DFT results

BPd$_{6}$Zn$_{2}$, slab cut parallel to the (111) plane, about 9 Å thick (on the ordered crystal's own axes), with Rh for the outermost Pd / HSE12s / computed band gap 0.0 eV
AlMoTiW (F$\bar{4}$3m), neutral tungsten vacancy ($\mathrm{V_{W}}$), 32-atom cell, from the pure elements / PET-OMat-S (machine-learned potential) / defect formation enthalpy ΔH$_{f}$ 1.8 eV
Cd$_{2}$Te$_{3}$Zn (C2), substitutional bismuth on the cadmium site ($\mathrm{Bi_{Cd}}$) (site 1 of 3), 25% Bi / DFT (r2SCAN) / lattice parameter a 14.72 angstrom / b 6.412 angstrom / c-axis lattice parameter 9.182 angstrom / average distance from the dopant site to its 4 nearest neighbors 3.121 angstrom / lattice volume change on a per-atom basis 3.583 %
ordered Hf$_{0.5}$Zr$_{0.5}$Ga(110) surface (I4$_{1}$md), 5.4 Å film / DFT (LDA) (remark: doubtful: it includes the strain energy of another functional's geometry) / surface energy 1.8 J m⁻²
NiO$_{4}$Zn$_{3}$ (Cmmm) / vdW-DF-cx+U+SOC (remark: not the ground state) / computed band gap 1.9 eV
Ga$_{2}$IrLaRu(100) surface (I$\bar{4}$m2), 8.7 Å film / vdW-DF-cx (remark: doubtful: it includes the strain energy of another functional's geometry) / surface energy 1.9 J m⁻²
MoPtSe$_{6}$V (Cm), freestanding sheet, 1 layer / rVV10 / computed band gap 0.0 eV
CGeHfZr (P$\bar{6}$m2), neutral germanium vacancy ($\mathrm{V_{Ge}}$) (next to 6 Zr), 32-atom cell / DFT (LDA) / N(E) within ~0.4 eV of E$_{F}$ 0.425 states/eV per atom